Calculated properties

Formula; Space group; Theory; Result
Y3AuS6; P-1; r2SCAN; "effective mass of holes at 5° to the b-axis 0.30 m_0; hole effective mass at 15° from the a axis 2.7 m_0; hole mass 10° off the ab-plane normal 12 m_0"
KNpN2; C2/m; r2SCAN; "hole effective mass along b 32 m_0; m_h* at 13° from [101] 49 m_0"
Sn2Te5; C2/m; r2SCAN+rVV10; "hole effective mass at 4° from the a axis 0.044 m_0; hole mass 4° off the ab-plane normal 0.48 m_0; hole effective mass along b 0.63 m_0"
Rb2VSeS2; C2/m; r2SCAN+rVV10; "hole effective mass along b 1.5 m_0; m*_h,∥c 22 m_0"